Simulation summary

| crystal | space group | functional | mean atomic volume [Å3/atom] |
|---|---|---|---|
| Mg-Y-Ni-Au compound MgY$_{2}$NiAu | Cmmm | PET-OMat-S (machine-learned potential) | 22.1 |